First-principles data

We ran DFT-HSE06 on Au in an interstitial position (Auᵢ) in AlGa₃P₄ in P-43m, cubic (an ordered alloy) and found that its nearest-neighbour distance dNN of Au (neighbour: P), charge +1 is 2.39 Å and its nearest-neighbour distance dNN of Au (neighbour: P), charge -1 is 2.28 Å.